First-principles data

With HSE, we obtain for an Au atom occupying a Zr lattice site in monoclinic ZrO2 (charge 0, spin 1/2, about C1 symmetry, nucleus: Au with 4 O at 1.94 to 2.01 Å, part of the defect, 3.03 Å from the atom with the most spin) (remark: this charge is never the stable one) a N↑ − N↓ in the atom's Voronoi cell of 0.009 electrons, a PAW-sphere p spin population of the atom of -0.001 electrons and a d-projected spin magnetization within the atom's PAW sphere of 0.009 electrons.
Calculations on a complex of a Zr atom occupying a La lattice site and a F atom occupying an O lattice site in A-La2O3 (charge -1, spin 1/2, on the O site with 6 La at a mean 2.73 Å, about C1 symmetry, nucleus: F with 5 La at 2.61 to 2.93 Å and 2 O at 2.94 to 2.98 Å, part of the defect, 2.77 Å from the atom with the most spin) with PBEsol on HSE06 geometries (remark: the cell is far too small for this state) yield a N↑ − N↓ in the atom's Voronoi cell of 0.002 electrons.